| compound | symmetry | system | theory | remark | result |
|---|---|---|---|---|---|
| HfO2 | Pca21 | Sr on Hf's site next to Sr on Hf's site, charge -1, spin 1/2, about C1 symmetry, nucleus: Hf with 7 O at 2.01 to 2.29 Å, 2.09 Å from the atom with the most spin | PBEsol on HSE06 geometries | the electron may be partly the host's own | Voronoi spin population of the atom -0.007 electrons |
| 4-atom magnesium nucleus on α-cristobalite SiO2(101) bearing 4.9 single (non-geminal) silanols per nm² | - | no reaction with the surface | r²SCAN+rVV10 | this method missed its lab check; may include a change of the surface itself | total energy difference, heaped or upright configuration minus flat-lying configuration -0.75 eV |
| theta-Al2O3 | C2/m, no. 12 | H–Hf defect pair (H_i–Hf_Al), lowest formation energy configuration for each q | HSE06 hybrid DFT | the pair may not be bound; not checked against measurements | lowest principal value of the elastic dipole tensor for q = +2, EF = E_VBM (positive = expansive) 14.1 eV; P2 (principal elastic dipole components ordered P1 ≤ P2 ≤ P3, positive = expansive), q = +2, EF = E_VBM 20.6 eV; highest principal component of the elastic dipole tensor, P_max (charge state +2, Fermi level at the valence band maximum, positive for expansion of the host) 21.5 eV |
| GaP (gallium phosphide) | - | S–N defect pair (S_P–N_P), charge 0, spin 1/2, about Cs symmetry, nucleus: Ga with 4 P at 2.36 to 2.37 Å, 7.33 Å from the atom with the most spin | HSE06 hybrid DFT | this charge is never the stable one; rough, as it's sensitive to the k-mesh; the isotropic part lacks core polarization | principal value of A(⁶⁹Ga) closest to zero 84.2 MHz; middle principal value of A(⁶⁹Ga) by magnitude 85.4 MHz; largest-magnitude principal value of the ⁶⁹Ga hyperfine tensor 91.5 MHz |
| Al2O3 on Si(001) | - | Si dangling bond (backed by two Si and one O) with added F (charge 0; 0.2 Å into the Si from the interface; nearest its centre are F at 0.8 Å, Si at 0.8 Å and O at 2.0 Å) in a stack | PBEsol on HSE06 geometries | atoms' shifts narrowly missed their lab check; one small model of the interface | defect-induced initial-state Si 2p CLS of a single atom at 3.9 Å from the centre of the defect 0.01 eV; defect-induced initial-state Al 2p CLS of a single atom at 3.9 Å from the centre of the defect 0.07 eV; defect-induced initial-state Si 2p binding-energy shift averaged over 2 atoms 4.1 Å from the defect center 0.01 eV; defect-induced initial-state Si 2p CLS of a single atom at 4.2 Å from the centre of the defect 0.05 eV |
| Cu_Ni substitution at the CSL Σ5 (310)[001] symmetric tilt boundary in CaF2-structured NiSi2 | - | solute on the Ni site 0.9 Å away from the interface plane, boundary area of 0.92 nm² per solute atom | r2SCAN meta-GGA | not checked against measurements | energy change on moving the solute from a substitutional site in bulk NiSi2 to the segregation site -0.54 eV |
| Ag substituting for W at the (112)[1-10] symmetric tilt grain boundary in C11b WSi2 | - | one solute atom per 0.82 nm² | r2SCAN meta-GGA | not checked against measurements | solute segregation energy to the energetically preferred site from a substitutional site in bulk WSi2 (negative if bound) -1.00 eV |
| the reaction MoO2Br2* → MoO2Br* + Br* on Si-terminated Mo3Si(110) precovered with 8.9 Si per nm² | - | 1.35 nm² cell | rev-vdW-DF2 | - | r(Mo···Br) of the scissile bond in the transition structure 3.09 Å; transition-state imaginary-mode wavenumber with immobile slab atoms, sign dropped 54 1/cm; q_Bader(ads) at the TS -2.43 e; change in forward activation energy on including zero-point energy -0.01 eV |
| wet-etch step in which HF in water breaks the Si-Ge bond of the SiGe cluster model Si(OH)2F-GeH3 | - | 3 additional explicit water molecules, 1 M etchant, associative mechanism | ωB97M-V/SMD//B3LYP-D4 | this method missed its lab check; in ωB97M-V/SMD it lies below a neighboring minimum, so is no barrier from that side | ΔG‡ of TS3 (step with 2 H transfers) with respect to the separated reactants at 25 °C 44.9 kJ mol⁻¹ |
| α-BeO | - | Cr interstitial (Cr_i), atoms exchanged with reservoirs of the pure elements | HSE06 hybrid DFT | a lower state may be missing; a hybrid suits this metal reservoir poorly; not checked against measurements | defect formation energy of the -4 charge state for EF at the valence band edge 44.66 eV |
| gaseous P(O)H2 | - | name: dihydridooxophosphorus | binary-encounter-Bethe (BEB) theory on G0W0 levels//ωB97X-D3(BJ) | this method missed its lab check | total electron ionization (EI) cross-section maximum 5.66 Å² |
| HfZrO4 | Pc | interstitial N, net spin 1 μB at charge +4 and 0 μB at charge +3, in a metastable form at charge +3 | r2SCAN meta-GGA | one charge is never the lowest (negative U); one charge would lose its carrier to a band; the host itself traps this carrier about as well; this method missed its lab check | E(+4/+3) - E_VBM -0.18 eV; E_CBM - E(+4/+3) 4.65 eV |
| AsCl(NiPr2) + Cl⁻ channel of DEA to gaseous AsCl2(NiPr2) | - | - | PBE0-D3(BJ)//ωB97X-D3(BJ) | not checked against measurements | minimum energy thermochemically required for the reaction at 0 K -0.20 eV |
| gaseous CFClI2 | - | name: chlorofluorodiiodomethane | G0W0@ωB97X-D3(BJ)//ωB97X-D3(BJ) | not checked against measurements | binding energy of the occupied level numbered 12 from the HOMO, degenerate sets counted once 20.7 eV; binding energy of the occupied level numbered 13 from the HOMO, degenerate sets counted once 22.1 eV; binding energy of the occupied level numbered 14 from the HOMO, degenerate sets counted once 23.5 eV; binding energy of the occupied level numbered 15 from the HOMO, degenerate sets counted once 27.3 eV; binding energy of the occupied level numbered 16 from the HOMO, degenerate sets counted once 39.0 eV |
| reaction Si3H8* → SiH3SiH2* + SiH3* on Si-terminated PtSi(011) (axes b < a < c) precovered with 5.1 F per nm² | - | lateral cell area: 1.58 nm² | optB88-vdW//rev-vdW-DF2 | the same calculation in rev-vdW-DF2 missed its lab check on clean surfaces' barriers; the barrier may be too high, as the path starts above the reactants' lowest state; the surface itself rearranges; the layer rearranges into a higher form than its reference, and a lower one may exist; the clean surface was searched harder than the layer | transition-state energy relative to that on the clean surface, both referenced to the gas phase 2.59 eV |
| first transition state in the aqueous cleavage of the Si-N bond of Si(OSi(OH)3)(OH)2-NHSiH3 (a cluster model of nitride with silica on it) by HO2⁻ (keeping its O-O bond) | - | 3 further explicit waters, etchant at 1 mol/L, associative path; at this point: Si-O forms | ωB97M-V/SMD//B3LYP-D4 | - | Si-N WBO (bond to leaving group) 0.76; q_IAO(central Si) 1.87 e; net atomic charge of the leaving N from IAO population analysis -1.20 e; WBI(Si–O, forming) 0.16 |
| F⁻/NH4⁺ attack on the Si–N bond of Si(OSiH3)(NH2)2–NHSiH3 (SiON cluster model) in water | - | 3 more waters included explicitly, 1 mol dm⁻³ etchant with its components already associated, proceeds associatively | PBE0-D3(BJ)/SMD//B3LYP-D4 | this method missed its lab check | Gibbs free energy of the product complex relative to the separated reactants at 25 °C -34.5 kJ mol⁻¹ |
| In migration along the Ti-terminated Rh(111)/TiN(111) coincidence interface | - | domain-matched at 16:13 surface unit cells, 13.9° twist, TiN carrying strains of -0.4% and -0.4% | DFT (PBEsol) | the same calculation in r2SCAN missed its lab check; an idealized interface; metastable, as the host can rebuild around the defect | Q along [-101] (formation + migration) 3.38 eV; Q along [1-21] (formation + migration) 3.38 eV; change in diffusion activation energy from bulk to boundary (direction of lowest activation energy) -0.39 eV; difference between grain-boundary and bulk activation energies plus segregation energy (lowest-barrier direction) -0.65 eV |
| reaction Ru(cymene)(chd)* → Ru(chd)* + cymene* on Ru(10-15) precovered with 11.8 H per nm² | - | 1.69 nm² cell, chd: 1,3-cyclohexadiene, cymene: p-cymene | harmonic transition-state theory on RPBE//rev-vdW-DF2 | an adsorbate's ring lies on the surface, and has nearly left its metal; an adsorbed state may be short-lived; it may split as it lands; the barrier may be far too high, as the path may not begin at the reactant's lowest pose; the barrier may be far too high, as the top wasn't joined to the reactant; no saddle, as the path falls straight to the products; may be too fast, as any rise to the separated fragments isn't counted; the reactant is unbound in this method, so this means little | log10(kf/s⁻¹) at 200 °C 11.0; log10(kf/s⁻¹) at 300 °C 11.4; log10(kf/s⁻¹) at 400 °C 11.6 |
| PtAl2 | Fm-3m | Mn on Al's site, rich limits set by the pure elements or spontaneous vacancies, ignoring other compounds | r2SCAN meta-GGA | not checked against measurements | heat of solution of bulk manganese at the Pt-rich limit -0.58 eV; heat of solution of bulk manganese at the Al-rich limit 0.87 eV |
| Ge | - | Sb-vacancy complex (v_Ge–Sb_Ge), at the measured lattice, charge 0, spin 1/2, about Cs symmetry, nucleus: Ge with 3 Ge at 2.47 Å, with the most spin | r²SCAN on HSE06 geometries | - | Voronoi spin population of the atom 0.417 electrons |
| amorphous In2O3 | - | In atom (bonded to 6 O at 2.15 to 2.49 Å), defect-free, quenched sample 6 | HSE06 on r²SCAN geometries | such values missed their lab check, which had only other elements; a learned potential made the glass | ¹¹⁵In quadrupolar coupling constant C_Q 176 MHz |
| amorphous InGaZnO4 | - | reaction In-O + NH3 → In-NH2 + H-O of one molecule with one In-O bond, at one 2.13 Å bond picked as typical, with the attacked In bonded to 5 O, and the leaving O to 1 Ga, 2 Zn and 1 In at angles of 110°, 114° and 116° to the bond | transition-state theory on r²SCAN+rVV10 | not checked against measurements; a learned potential made the glass; other bonds change too; may be several orders of magnitude too high; the search is unsure in glasses with a metal; includes the molecule's move from another atom, where it may react more easily; rough, as the saddle's unstable mode wasn't resolved; no tunnelling or back reaction | log10 of the reaction rate constant k in s⁻¹ at 25 °C, starting from the molecular precursor state beside the bond -20.6 |
| amorphous In-Zn oxide (In:Zn = 2:1) | - | O atom (bonded to 2 In and 2 Zn; 3.11 Å from the defect) at an O vacancy holding two H (charge +2; as one H on metal and a hydroxyl; the missing O was bonded to 1 In and 2 Zn; nearest metals Zn at 1.7 Å, In at 2.1 Å, Zn at 2.5 Å, In at 3.4 Å and In at 3.5 Å) | r2SCAN meta-GGA | such values missed their lab check; a learned potential made the glass; the sign means little, as η is near 1 | electric quadrupole coupling constant C_Q of the O-17 nucleus -1.99 MHz; electric-field-gradient (EFG) asymmetry η 0.90 |
| arsenic dangling bond backed by one indium and two gallium atoms in the vicinity of the Al2O3/In0.5Ga0.5As(110) interface | - | 1.1 Å into the In0.5Ga0.5As from interface 2, the lower (110) face of In0.5Ga0.5As against Al2O3, total charge 0, reaction: As-H → bare As + H on a nearby anion | HSE06 hybrid DFT | one path at one site in one model; an end point may not be fully relaxed; the climb out of an intermediate well exceeds this barrier; more than one step, with one saddle converged; not checked against measurements | Ea,rev 0.84 eV |
| F on O's site in amorphous In-Zn oxide (In:Zn = 1:2) | - | at an O site originally bonded to Zn at 1.95 Å, In at 2.15 Å, In at 2.23 Å, Zn at 2.46 Å, In at 2.48 Å | HISS | a learned potential made the glass; not checked against measurements; one site in one model | energy of reaction of ½F2 with the oxygen vacancy of charge 0 to give a filled site of charge +1 (Fermi level at the bottom of the conduction band, negative if energetically favourable) -5.70 eV; energy of reaction of ½F2 with the oxygen vacancy of charge +2 to give a filled site of charge +1 (Fermi level at the bottom of the conduction band, negative if energetically favourable) -4.43 eV |
| Au at the Σ11 (113)[1-10] symmetric tilt grain boundary of fcc Cu | - | one impurity atom per 0.85 nm² | r2SCAN meta-GGA | only its sign was checked against measurements | Rice-Wang strengthening energy per solute atom (positive = strengthening, negative = embrittling), solute in its most stable site on either fracture surface -0.38 eV; W_sep(segregated) − W_sep(clean), solute at the lowest-energy site on either fracture surface -0.07 J m⁻² |
| Sn–N bond scission by HF(aq) in the SnF3-NHSn(OH)3 cluster model of an oxidized Sn nitride surface | - | 3 additional explicit water molecules, 1 M etchant, pathway in which the metal first binds the incoming group | r²SCAN-D4/SMD//B3LYP-D4 | this method missed its lab check; the change with temperature is unreliable; rough, as its top isn't a saddle; the metal has fewer neighbors than in many solids, so may react far more easily than its film; the metal may hold too few waters; ωB97M-V's barriers on metals are below measured ones; forms with a further bridge, which can be much lower, were left out | log10 of the per-bond transition state theory rate in s⁻¹ at 80 °C in 1 M etchant -1.9 |
| monoclinic Ga2O3 | - | Fe–Al defect pair (Fe_Ga–Al_Ga), charge 0, spin 5/2, on the Ga site with 6 O at a mean 2.00 Å and the Ga site with 6 O at a mean 2.00 Å, about C1 symmetry, nucleus: Ga with 4 O at 1.83 to 1.86 Å, 3.3 Å from the atom with the most spin | HSE06 hybrid DFT | the isotropic part lacks core polarization | A_iso(⁶⁹Ga) 4.98 MHz; ⁶⁹Ga anisotropic hyperfine parameter b (A∥ = a + 2b) 0.74 MHz |
| β-Si3N4(0001) with a mixed termination of 6.0 NH2 nm⁻² and 6.0 NH nm⁻² | - | etch step (*N)2(*NH)Ti(NH2) + HCl(g) → (*N)2(*NH)TiCl + NH3(g) (HCl replacing NH2; Ti in place of the reacting Si atom), 1.50 nm² slab model | rev-vdW-DF2//r²SCAN+rVV10 | r2SCAN+rVV10 missed its lab check on barriers; a higher saddle may lie on the way; the saddle covers only a later part of the step | barrier height above the first point on the reaction path 0.06 eV; transition-state energy relative to the separated reactants -1.28 eV; overall barrier height (greatest energy of any state above any preceding one, desorption steps included) 0.11 eV |
| Si2H6* → SiH3SiH2* + H* on the Si-terminated TaSi2(10-12) surface with 7.9 CH3O/nm² preadsorbed | - | lateral cell area: 1.53 nm² | rev-vdW-DF2 | this method missed its lab check on clean surfaces' barriers; the layer has a lower arrangement that the search missed; the surface itself rearranges; counts from the reactant's rearranged layer; the top may be too high, as its layer is in a higher form than the reactant's; the search may have missed a lower arrangement of the layer; may include a further rebuilding of the surface; the barrier may be far too high, as the top wasn't joined to the reactant; any barrier to entering the layer is left out; no saddle, as the path falls straight to the products | E_max(proposed path) − E(gas-phase reactant) 0.38 eV |
| quartz-type GeO2 | - | P–Hf defect pair (P_Ge–Hf_Ge), charge +1, C1 symmetry, local vibrational mode: the 5th highest of 9, in a phonon gap | r2SCAN meta-GGA | - | KE(defect P)/KE(mode) 0.27; squared amplitude of the normalised mass-weighted eigenvector on one O atom at a distance of 1.53 Å from the defect P 0.22; squared amplitude of the normalised mass-weighted eigenvector on one O atom at a distance of 1.52 Å from the defect P 0.17; mode kinetic energy fraction on O at 1.55 Å from the defect P atom (higher value of 2 such neighbors) 0.14; fraction of the mode's kinetic energy on an O atom 1.55 Å from the defect's P (smaller fraction of 2 such atoms) 0.09; fraction of the mode's kinetic energy on a nearby Ge atom 0.02 |